According to the study of adsorption in BEEF-vdW (on RPBE's structures), a (112)-oriented surface of Fe2CoAl in Immm, no. 71 has a BEEF-vdW ensemble spread of the O* binding energy of 0.28 eV, a BEEF-vdW ensemble spread of the C* binding energy of 0.38 eV and a BEEF-vdW error estimate for the adsorption energy of carbon relative to that of oxygen of 0.49 eV.

According to the study of adsorption in BEEF-vdW (on RPBE's structures), a (0001)-oriented surface of ScAl2B6 in P6/mmm, no. 191 has a BEEF-vdW ensemble spread of the O* binding energy of 0.28 eV.

According to the study of adsorption in BEEF-vdW (on RPBE's structures), a (110)-oriented surface of Ti6CN2 in P4_2/mnm, no. 136 has a BEEF-vdW ensemble spread of the O* binding energy of 0.27 eV.

According to the study of adsorption in BEEF-vdW (on RPBE's structures), the (110) surface of Co2GaPb in Fm-3m (slab: large) has a BEEF-vdW ensemble spread of the O* binding energy of 0.28 eV.